Computed values

SnGe13 [#8] / SevenNet-l3i5 (machine-learned potential) / B0 57 GPa
gallium(III) nitride / PET-OMAD-S+D3(BJ) (machine-learned potential) / ΔHf -0.68 eV atom⁻¹ [lab value: formation enthalpy = -37.7 kcal/mol, or -0.817 eV/atom (N2 equilibrium pressure)]